{"formula": "Se₆Ti₂V", "sg": "No. 12", "xc": "rev-vdW-DF2", "ΔHf [eV/atom]": -0.98}
{"formula": "Ga3B3As4P2", "sg": "P3m1", "xc": "GGA-PBEsol", "ΔHf [eV/atom]": -0.03}
{"formula": "Cu₂SbSn", "sg": "No. 187", "xc": "vdW-DF2", "ΔHf [eV/atom]": 0.15}
{"formula": "B₂Ru₃Y", "sg": "No. 191", "xc": "r2SCAN+SOC", "ΔHf [eV/atom]": -0.51}
{"formula": "Ag2HfSe3", "sg": "C2/m", "xc": "HSE", "ΔHf [eV/atom]": -0.82}
{"formula": "Ag₃Au₂", "sg": "No. 71", "xc": "r²SCAN", "ΔHf [eV/atom]": -0.07}
{"formula": "HfPd8", "sg": "I4/mmm", "xc": "r²SCAN", "ΔHf [eV/atom]": -0.46}
{"formula": "CCr₂N₃Zr₂", "sg": "No. 44", "xc": "SevenNet-l3i5 (machine-learned potential)", "ΔHf [eV/atom]": -0.71}
{"formula": "C₃Hf₂W₂", "sg": "No. 12", "xc": "RPA@r2SCAN", "ΔHf [eV/atom]": -0.58}
{"formula": "AsNiO₂", "sg": "No. 1", "case": "magnetic ordering: ferromagnetic", "xc": "r²SCAN", "ΔHf [eV/atom]": -0.94}
{"formula": "HfPt₂S₂Se₄", "sg": "No. 156", "xc": "rev-vdW-DF2", "ΔHf [eV/atom]": -0.77}
{"formula": "HfNbSe₆Zr", "sg": "No. 156", "xc": "GGA-PBEsol", "ΔHf [eV/atom]": -0.79}
{"formula": "AuNb₆Pd₃", "sg": "No. 38", "xc": "r²SCAN", "ΔHf [eV/atom]": -0.25}
{"formula": "VMoB3", "sg": "Amm2", "case": "Amm2 order with 39% unlike pairs", "xc": "r²SCAN", "ΔHf [eV/atom]": -0.60}
{"formula": "Al₃Co₄Nb₂", "sg": "No. 164", "xc": "r2SCAN+rVV10", "ΔHf [eV/atom]": -0.36}
{"formula": "ordered Sc₂Se₁.₅Te₁.₅", "sg": "No. 166", "xc": "HSE06+D3(BJ)", "remark": "doubtful: it includes the strain energy of another functional's geometry", "ΔHf [eV/atom]": -1.65}
{"formula": "Fe₄V₅W", "sg": "No. 123", "xc": "rVV10", "ΔHf [eV/atom]": -0.10}
{"formula": "Hf4InAl", "sg": "Cmmm", "xc": "RPA@r2SCAN", "ΔHf [eV/atom]": -0.20}
{"formula": "Al₂IrMn₂PtRh₂", "sg": "No. 115", "xc": "HSE", "ΔHf [eV/atom]": -1.00}
{"formula": "S₂Se₄SnTa₂", "sg": "No. 156", "xc": "rev-vdW-DF2", "ΔHf [eV/atom]": -0.60}
{"formula": "Rb4Te3Se", "sg": "Pm", "xc": "PET-OMat-S (machine-learned potential)", "ΔHf [eV/atom]": -0.85}
{"formula": "Ca₆HfS₈", "sg": "No. 225", "xc": "HSE", "ΔHf [eV/atom]": -2.20}
{"formula": "Co₃Ge₄Ni", "sg": "No. 12", "xc": "SevenNet-0 (machine-learned potential)", "ΔHf [eV/atom]": -0.27}
{"formula": "BiPbPd₆", "sg": "No. 123", "xc": "rSCAN", "remark": "doubtful: it includes the strain energy of another functional's geometry", "ΔHf [eV/atom]": -0.29}